At the LDA level, substitutional cobalt on the nickel site (CoNi) in cubic intermetallic NiCu$_2$ (Fm$\bar{3}$m, no. 225) (1 out of 8) shows a substitution energy of 0.74 eV.